Simulation summary

Q: What does DFT (r2SCAN) give for γ-Sr2GeSe4?
A: The high-frequency dielectric constant ε_∞ (r2SCAN) is 5.53.

Q: What does DFT (r2SCAN) give for In8As7P in F-43m?
A: The high-frequency dielectric constant ε_∞ (r2SCAN) is 12.81.

Task: estimate the DFT (r2SCAN) result for Lu2Ge2O7 in #12.
Answer: high-frequency dielectric constant ε_∞ (r2SCAN) 3.33

Q: What does DFT (r2SCAN) give for tetragonal SiS2 in #122?
A: The high-frequency dielectric constant ε_∞ (r2SCAN) is 4.99.

Q: What does DFT (r2SCAN) give for La4O4Se2S in #38?
A: The high-frequency dielectric constant ε_∞ (r2SCAN) is 6.61.

Q: What does DFT (r2SCAN) give for K2TeO3 in #147?
A: The high-frequency dielectric constant ε_∞ (r2SCAN) is 2.66.

Task: estimate the DFT (r2SCAN) result for Na3AlAs2 in #72.
Answer: high-frequency dielectric constant ε_∞ (r2SCAN) 6.42

Q: What does DFT (r2SCAN) give for ZnBe3Se4 in P-43m?
A: The high-frequency dielectric constant ε_∞ (r2SCAN) is 5.78.